DFT results

crystal	case	method	remark	W-Cl bond length in the transition state (breaking bond) [Å]	abs(ν_imag) at the TS, rigid slab [cm^-1]	net adsorbate charge at the transition state from Bader analysis [e]	zero-point energy correction to the forward activation energy [eV]
WCl5(a) → WCl4(a) + Cl(a) on Si-terminated t-WSi2(112) predosed to a coverage of 5.6 I atoms/nm²	slab cell with a surface area of 1.24 nm²	rev-vdW-DF2	the layer has a lower arrangement that the search missed; the surface itself rearranges; the layer rearranges into a higher form than its reference, and a lower one may exist; may include a further rebuilding of the surface	3.55	18	-0.62	0.00